formula & space group & case & theory & remark & result \\
\hline
BaZn$_{2}$Sb$_{2}$ & - & (100) surface slab, around 13 Å in thickness, indices relative to the ordered structure's axes, outermost Zn exchanged for Cu & SOGGA & doubtful & density of states within about 0.2 eV of the Fermi level 0.275 states/eV per atom \\
LaCu10In & Pmmm & neutral Cu vacancy (site 4 of 5), 24-atom cell & r2SCAN & - & mean outward shift of the defect site's first shell of neighbours -0.037 Å; largest shift of a host atom 0.380 Å \\